Simulation summary

YZnNiSn₂ (space group I4̄m2) by HSE06 → cell volume per atom 20.5 Å³ per atom
Cs₂K₂Mg₄Bi₃Sb (space group I4mm) by PET-OMat-S (machine-learned potential) → cell volume per atom 37.5 Å³ per atom